LDA run on a bilayer of ZrSSe (Se-Zr-S from the bottom) on ZrSSe (S-Zr-Se from the bottom) sliding from AbC AcB to AbC BaC stacking, sites lettered from the bottom, anions in capitals (remark: the same calculation in r2SCAN+rVV10 missed its lab check) finished: shear domain wall width (Frenkel-Kontorova model) = 4.13 nm
LDA run on a bilayer of α-In2Se3-type In2S3 (fourfold side up) on α-In2Se3-type In2S3 (fourfold side down) sliding from AbBcA BaCcB to AbBcA CbAaC stacking, at -4% biaxial strain, sites lettered from the bottom, anions in capitals (remark: the same calculation in r2SCAN+rVV10 missed its lab check; a layer's own planes slip at some shifts, so it may keep its form only by symmetry) finished: shear domain wall width (Frenkel-Kontorova model) = 3.82 nm
LDA run on bilayer of BiTeI (Te-Bi-I from the bottom) on BiTeI (I-Bi-Te from the bottom) sliding from AcB CaB to AcB AbC stacking, stacking order: bottom → top, anions: uppercase (remark: the same calculation in r2SCAN+rVV10 missed its lab check) finished: shear domain wall width (Frenkel-Kontorova model) = 2.08 nm
LDA run on AbbA BccB-to-AbbA CaaC sliding path of the S-In-In-Se-Se-In-In-S (bottom to top) In2SSe bilayer of GaSe-type layers, stacking order: bottom → top, anions: uppercase (remark: the same calculation in r2SCAN+rVV10 missed its lab check) finished: shear domain wall width (Frenkel-Kontorova model) = 3.47 nm
r²SCAN+rVV10 run on bilayer of BiTeBr (Te-Bi-Br from the bottom) on BiTeBr (Br-Bi-Te from the bottom) sliding from AcB CaB to AcB AbC stacking, stacking order: bottom → top, anions: uppercase (remark: this method missed its lab check) finished: shear domain wall width (Frenkel-Kontorova model) = 2.83 nm